Simulation summary

Q: What does DFT (PBE) give for ordered Mg$_{0.5}$Zn$_{0.5}$Al$_{2}$O$_{4}$ (F$\bar{4}$3m, #216) (remark: doubtful: it includes the strain energy of another functional's geometry)?
A: The heat of formation is -2.81 eV/atom.

Task: estimate the PBE+D3(BJ) result for Al2SeS (P-6m2) (+1.6% biaxial strain in the (0001) plane).
Answer: lowest zone-centre optic mode frequency (negative when imaginary) 26.54 cm⁻¹

Q: What does LDA (VWN) give for TaZn2 (Fd-3m) (+0.5% uniaxial strain along [111])?
A: The DOS at the Fermi level is 0.391 states/eV per atom.

Q: What does r2SCAN meta-GGA give for ordered In$_{0.5}$Sc$_{0.5}$N (Cm, #8)?
A: The electron effective mass m* is 0.27 m₀.

Q: What does HSE06 hybrid DFT give for ordered Mg$_{0.2}$Hg$_{0.8}$S (I$\bar{4}$, #82)?
A: The computed band gap is 1.16 eV.

Q: What does r2SCAN+D3(BJ) give for Al8Se5S3 (P3m1)?
A: The m$_{h}$* (harmonic average over directions) is 0.578 m₀.

Task: estimate the DFT (PBE) result for CoCu (P3m1) (on the lattice of CoAl).
Answer: total magnetic moment per atom 0.88 Bohr magnetons per atom

Task: estimate the DFT (PBE) result for ZnInAlO$_{4}$ (Imma, #74) (+3.38% shear deformation between [100] and [001]).
Answer: electron effective mass m* 0.24 m₀

Q: What does DFT (PBE) give for Li3In (Fm-3m) (+3% uniaxial strain along [110])?
A: The theoretical density is 3.020 g cm⁻³, the average nearest-neighbor distance is 2.874 Å, the minimum first-shell distance around In is 2.879 Å, the maximum first-shell In–neighbour separation r$_{max}$ is 2.911 Å and the mean transverse strain ε$_{trans}$ is -0.642 %.

Q: What does DFT (PBEsol) give for Nb$_{3}$AsP$_{2}$ (Cm, #8)?
A: The a-axis lattice constant is 11.87 Å, the lattice constant b is 3.356 Å, the cell parameter along the c axis is 10.09 Å, the theoretical density is 7.160 g cm⁻³, the average nearest-neighbor distance is 2.528 Å and the ∠(a, c) of the conventional cell is 106.4 deg.

Task: estimate the HSE06@PBE result for ordered LiTa$_{0.5}$Nb$_{0.5}$O$_{3}$ (R$\bar{3}$, #148).
Answer: computed band gap 4.82 eV

Task: estimate the DFT (PBEsol) result for Ta$_{2}$NbW$_{3}$ (Cmmm, #65) (ε$_{biax}$ = +1% in the (001) plane).
Answer: mean atomic volume 16.6 A^3/atom

Task: estimate the PET-OMAD-S (machine-learned potential) result for ordered Ge$_{0.125}$Si$_{0.875}$C (R3m, #160).
Answer: B$_{0}$ 209 GPa

Task: estimate the LDA+SOC result for RbAu$_{3}$Se$_{2}$ (P$\bar{3}$m1, #164) ((0001) plane strained biaxially by +3.6%, remaining dimensions unchanged).
Answer: computed band gap 1.29 eV

Task: estimate the DFT (PBE) result for Ge5Sn (I-4m2).
Answer: mean atomic volume 26.2 A^3/atom

Q: What does PBEsol+U give for MnNiCl$_{4}$ (Cmmm, #65) (+1.5% shear deformation between [001] and [010])?
A: The highest spin magnetic moment among all atomic sites is 4.579 μ_B.